Computed values

Q: What does evGW0@PBEsol give for 1T-HfS2 (space group P-3m1)?
A: The computed VBM–CBM gap is 2.3 eV.
As measured, it has a band gap of 1.96 eV.